First-principles data

a Σ5(310) grain boundary in Mo with C in hole 1 | r2SCAN (VASP, on a learned potential's structure, cutoff ev: 450, mesh ang: 32, semicore: True) | segregation energy per defect: -2.47 eV | boundary energy: -0.65 J/m²
Σ = 3 (112) boundary in molybdenum with one S_Mo per 2× cell at the site of large free volume | r2SCAN (VASP, on a learned potential's structure, cutoff ev: 450, mesh ang: 32, semicore: True) | segregation energy per defect: -0.91 eV | boundary energy: 0.0300 J/m²